Simulation summary

HSE06 predicts that trigonal TiReSeTe3 in P3m1, no. 156 has a calculated band gap of 0.00 eV.
r2SCAN predicts that monoclinic Ac2Lu2Te5S in Cm, no. 8 (-0.8% biaxial strain parallel to (010)) has a calculated band gap of 0.42 eV.
r²SCAN+D3(BJ) predicts that trigonal SrAg2SeTe in P3m1, no. 156 has a calculated band gap of 0.79 eV.
HSE06 gives AgTlGeH6 in P312 a calculated band gap of 0.00 eV.
HSE06 gives orthorhombic W3Cr in Cmmm, no. 65 a calculated band gap of 0.00 eV.
evGW@r²SCAN predicts that monoclinic K2HgPbO4 in P2/m, no. 10 has a calculated band gap of 1.53 eV.
r²SCANh gives trigonal In5AlAs2Sb4 in P3m1, no. 156 a calculated band gap of 0.29 eV.
HSE06 gives cubic Ba2ZrPdO6 in Fm-3m, no. 225 a calculated band gap of 2.80 eV.